Within ωB97M-V//r²SCAN+rVV10, the reaction Al(acac)* + 2 F* → Al vacancy + AlF2(acac)(g) at a top Al atom (originally bonded to 3 O and 3 F) on fluorinated α-Al2O3 (0001) surface with an F coverage of 15.3 nm⁻² (1.37 nm² cell) (remark: not checked against measurements) is found to have an etch product desorption energy of 2.15 eV.